SrZn2O3 in Immm / ensemble Monte Carlo (on r2SCAN's valleys corrected by HSE06) / longitudinal electron mobility (∥ E, Monte Carlo) 140 cm²/Vs / ensemble-averaged electron energy at a field strength of 300 kV/cm 0.153 eV / average electron transit velocity for the first 50 nm traveled in a 300 kV/cm field 1.69 10⁷ cm/s / electron drift velocity v_d at E = 300 kV/cm 1.78 10⁷ cm/s
wolframite-type ZnMoO4, bands: hse06, direction: fastest, kelvin: 300, field: 300, length: 50, mass: 1.0 / ensemble Monte Carlo (on r2SCAN's valleys corrected by HSE06, with an input set by hand) (remark: with an input chosen by hand) / longitudinal electron mobility (∥ E, Monte Carlo) 16 cm²/Vs